Simulation summary

crystal, case, functional, remark, A(¹¹⁵In) principal value (smallest in magnitude) [MHz], principal ¹¹⁵In hyperfine coupling constant of intermediate magnitude [MHz], largest-magnitude principal value of the ¹¹⁵In hyperfine tensor [MHz]
bixbyite In2O3, "substitutional Zn on the In site (Zn(In)), charge +1, spin 1, on the In site with 6 O at a mean 2.19 Å, about C2 symmetry, nucleus: In with 6 O at 2.14 to 2.21 Å, 2.16 Å from the atom with the most spin, mean of 2 alike", HSE06, "a lower, rearranged state exists; the isotropic part lacks core polarization", -65.1, -66.2, -71.0